RPBE//r2SCAN+rVV10 gives the removal of one surface atom as Nb(g) on Nb(110) + 6.5 F/nm² (adsorbed on the bare surface) (surface unit cell of 0.92 nm²) (remark: not checked against measurements; an upper bound) an E_rem, lowest value among the sites found, any ligands sourced from the surface of 7.35 eV.
RPBE//r2SCAN+rVV10 predicts that the removal of one surface atom as SiI(g) on Si(110), with one H on each top Si atom, after replacing 0.8 H per nm² by I (1.25 nm² cell) (remark: not checked against measurements; an upper bound) has an E_rem, lowest value among the sites found, any ligands sourced from the surface of 4.42 eV.
rev-vdW-DF2//r2SCAN+rVV10 predicts that the removal of one surface atom as LaCl3(g) on hexagonal La2O3(0001) with 11.6 HCl nm⁻² adsorbed on the initially clean surface (surface unit cell of 1.20 nm²) (remark: not checked against measurements; a rebuilt layer, which a real surface needn't reach; an upper bound) has an E_rem, lowest value among the sites found, any ligands sourced from the surface of 4.17 eV.
rev-vdW-DF2//r2SCAN+rVV10 gives the removal of one surface atom as CH2(g) on diamond(100)-(2×1), with one H on each dimer atom, after adsorbing 2.0 HF per nm² (1.01 nm² cell) (remark: not checked against measurements; a rebuilt layer, which a real surface needn't reach; an upper bound) an E_rem, lowest value among the sites found, any ligands sourced from the surface of 5.99 eV.
RPBE//r2SCAN+rVV10 gives the removal of one surface atom as NH3(g) on β-Si3N4(0001) (6.0 NH2 nm⁻², 6.0 NH nm⁻²) covered with 0.7 nm⁻² of adsorbed HF (surface unit cell of 1.50 nm²) (remark: not checked against measurements; an upper bound) an E_rem, lowest value among the sites found, any ligands sourced from the surface of -0.03 eV.
HSE06//r2SCAN+rVV10 predicts that the removal of one surface atom as SiH3(g) on pristine p(2×2)-reconstructed Si0.5Ge0.5(100) slab with tilted dimers after H adsorption at 13.1 per nm² (surface unit cell of 1.23 nm²) (remark: not checked against measurements; a rebuilt layer, which a real surface needn't reach; an upper bound; one random arrangement of the alloy) has an E_rem, lowest value among the sites found, any ligands sourced from the surface of 2.72 eV.
rev-vdW-DF2//r2SCAN+rVV10 gives the removal of one surface atom as RhI3(g) on initially bare Rh(111), after adsorbing 8.0 I per nm² (0.75 nm² cell) (remark: not checked against measurements; an upper bound; r2SCAN+rVV10's magnetism here may be an artefact) an E_rem, lowest value among the sites found, any ligands sourced from the surface of 4.22 eV.
rev-vdW-DF2//r2SCAN+rVV10 gives the removal of one surface atom as GeBr2(g) on Ge(100)-(2×1), with one H on each dimer atom, after replacing 6.3 H per nm² by Br (1.28 nm² cell) (remark: not checked against measurements; an upper bound) an E_rem, lowest value among the sites found, any ligands sourced from the surface of 2.72 eV.
r2SCAN+rVV10 predicts that the removal of one surface atom as TiF4(g) on fluorinated anatase TiO2(101) slab with 5.2 terminal F nm⁻² and 5.2 bridging F nm⁻², in which 1.7 O nm⁻² have been exchanged, each for 2 F (surface unit cell of 1.16 nm²) (remark: not checked against measurements; a rebuilt layer, which a real surface needn't reach; an upper bound) has an E_rem, lowest value among the sites found, any ligands sourced from the surface of 1.54 eV.
RPBE//r2SCAN+rVV10 gives the removal of one surface atom as CF4(g) on 4H-SiC(000-1) surface with every top-layer C capped by one H, after 6.1 H per nm² are exchanged for F (surface unit cell of 0.98 nm²) (remark: not checked against measurements; a rebuilt layer, which a real surface needn't reach; an upper bound; on the hexagonally stacked one of this polytype's two terraces) an E_rem, lowest value among the sites found, any ligands sourced from the surface of 12.94 eV.
rev-vdW-DF2//r2SCAN+rVV10 gives the removal of one surface atom as NbO(g) on O-substituted NbN(100) (1.3 N per nm² replaced, starting from the bare surface) (surface unit cell of 0.78 nm²) (remark: not checked against measurements; a rebuilt layer, which a real surface needn't reach; an upper bound) an E_rem, lowest value among the sites found, any ligands sourced from the surface of 7.42 eV.
r2SCAN+rVV10 gives the removal of one surface atom as AsH3(g) on GaAs (110) surface, bare before adsorption, with 17.7 × 10¹⁴ H atoms/cm² adsorbed (surface unit cell of 1.35 nm²) (remark: not checked against measurements; a rebuilt layer, which a real surface needn't reach; an upper bound) an E_rem, lowest value among the sites found, any ligands sourced from the surface of 0.23 eV.
rev-vdW-DF2//r2SCAN+rVV10 predicts that the removal of one surface atom as Pd(g) on Pd(111) + 3.8 O/nm² (adsorbed on the bare surface) (surface unit cell of 0.79 nm²) (remark: not checked against measurements; an upper bound; its electronic state is in doubt; r2SCAN+rVV10's magnetism here may be an artefact) has an E_rem, lowest value among the sites found, any ligands sourced from the surface of 5.16 eV.
rev-vdW-DF2//r2SCAN+rVV10 predicts that the removal of one surface atom as WOF4(g) on W(110)-(2×1)-O (0.5 ML, threefold hollow sites) after adsorption of 3.5 F atoms/nm² (surface unit cell of 1.13 nm²) (remark: not checked against measurements; an upper bound) has an E_rem, lowest value among the sites found, any ligands sourced from the surface of 6.21 eV.
rev-vdW-DF2//r2SCAN+rVV10 gives the removal of one surface atom as InCl2(g) on In0.5Ga0.5As (110) surface, bare before adsorption, with 11.0 × 10¹⁴ Cl atoms/cm² adsorbed (surface unit cell of 1.46 nm²) (remark: not checked against measurements; a rebuilt layer, which a real surface needn't reach; an upper bound; the alloy is an ordered stand-in) an E_rem, lowest value among the sites found, any ligands sourced from the surface of 3.15 eV.
r2SCAN+rVV10 predicts that the removal of one surface atom as Ag(g) on initially bare Ag(111), after adsorbing 6.9 F per nm² (0.86 nm² cell) (remark: not checked against measurements; an upper bound) has an E_rem, lowest value among the sites found, any ligands sourced from the surface of 3.44 eV.